Calculated properties

antipolar o-Hf0.5Zr0.5O2 (Pbca) with 3.12% Be cation substitution compensated by 1.56% vacancies on the O sublattice, in-plane cell vectors of the polar phase's (111) plane scaled by 0% biaxial strain, own orientation of lowest energy, one special quasi-random Zr16Hf15BeO63 cell
functional: DFT (LDA)
remark: not checked against measurements
relative energy with respect to the ferroelectric Pca2_1 film: -5.5 meV per formula unit